Simulation summary

r2SCAN+rVV10 with PBEsol's Born charges and ε∞ gives Sr4Ti3O10 in the Ruddlesden-Popper structure with 2 substitutional Pb on the Sr sublattice per 2-formula-unit cell (lowest-energy arrangement found, stress-free, space group P-1, axes of the ideal Ruddlesden-Popper cell with a ≤ b, single domain at 0 K, clamped strain) (remark: this method missed its lab check; functionals disagree on whether it's polar) an effective dielectric constant along the a axis over a ±1 MV/cm field range of 151, an induced dipole moment per unit volume along a at 1 MV/cm of 13.30 μC/cm² and an energy storage density at 1 MV/cm along the a axis of 5.39 J/cm³.

LAK on r2SCAN geometries gives the F-43m AlSb host with germanium incorporated at 3.12% of the antimony lattice positions (5.4×10²⁰ cm⁻³) (regular array of uncharged dopant atoms, r2SCAN+rVV10-optimized cell of the undoped host, spin-orbit effects omitted) (remark: not checked against measurements) a v_doped/v_undoped (band velocity at the Fermi surface, supercell folding corrected) of 0.99, a spectral weight of the unfolded band at the Fermi surface of 97 %, a Ge character of the band at the Fermi surface of 3.9 % and a fraction of the band on the replaced host atom prior to doping, at the Fermi surface of 2.7 %.

r2SCAN-D4//ωB97X-D3(BJ) predicts that the gas-phase ion-pair formation e⁻ + TePhCl → TeCl⁻ + Ph⁺ + e⁻ (remark: not checked against measurements) has a thermodynamic energy threshold E_thr at 0 K of 8.49 eV.

DFT-r2SCAN gives an O atom (bonded to 2 Ga and 1 Zn; 3.39 Å from the defect) at interstitial H (charge +1; as a hydroxyl; nearest metals Ga at 2.4 Å, Zn at 2.4 Å, Ga at 3.0 Å, Zn at 3.1 Å and Zn at 3.5 Å) in amorphous Ga-Zn-O with Ga:Zn = 1:1 (remark: not checked against measurements; a learned potential made the glass; without the cell's charged background, about 0.2 eV higher per unit of positive charge; with the core hole its sign may differ) an initial-state O 1s core-level shift (CLS) from the mean O binding energy in the defect-free film of 0.24 eV and a defect-induced initial-state shift in the O 1s binding energy of the same atom of 0.11 eV.

PBEsol ΔSCF on HSE06 geometries predicts that an In atom (bonded to 5 O at 2.07 to 2.24 Å; 3.1 Å from the defect's centre; 3.3 Å into the amorphous In2O3 from the interface) at an O vacancy with added N (charge +4; spin moment 1 μB; 0.3 Å into the amorphous In2O3 from the interface) in a stack of HfO2 on In2O3 (both amorphous) (remark: atoms' shifts narrowly missed their lab check; one small model of the interface; includes a wider rearrangement of the stack; atoms move off their sites) has an In 3d initial-state shift referenced to the same atom without the defect of 0.86 eV and an In 3d chemical shift due to final-state effects, relative to the same atom in the defect-free system of -0.06 eV.

DFT-HSE06 gives O on N's site next to Zr on Al's site in wurtzite AlN (space group P63mc) (charge -1, spin 1/2, about Cs symmetry, nucleus: Zr with 1 O at 2.11 Å and 4 N at 2.11 to 2.80 Å, part of the defect and with the most spin) (remark: not checked against measurements) a ⁹¹Zr quadrupole coupling constant CQ of 25.9 MHz and an EFG asymmetry parameter η of 0.02.

G0W0@ωB97X-D3(BJ)//ωB97X-D3(BJ) gives gaseous InCl2(NEt2) (name: dichloro(diethylamido)indium) (remark: not checked against measurements) a binding energy of occupied level 2, counted from the highest, with levels of like energy grouped of 11.2 eV, a binding energy of occupied level 3, counted from the highest, with levels of like energy grouped of 11.4 eV, a binding energy of occupied level 4, counted from the highest, with levels of like energy grouped of 11.9 eV, a binding energy of occupied level 5, counted from the highest, with levels of like energy grouped of 12.2 eV, a binding energy of occupied level 6, counted from the highest, with levels of like energy grouped of 12.6 eV and a binding energy of occupied level 7, counted from the highest, with levels of like energy grouped of 13.0 eV.

DFT-r2SCAN predicts that C on Si's site with added F near the interface of nitrided SiO2 on the polar faces of 4H-SiC (d = 3.2 Å into 4H-SiC, interface 1, 4H-SiC (0001) (Si face)/nitrided SiO2) (remark: one site in one model; shallow levels aren't counted; the passivant doesn't stay bonded at the defect) has a lowest-formation-energy charge state with the Fermi level at the valence band edge of 4H-SiC of 1 e and a stable charge state at the CBM of 4H-SiC of -1 e.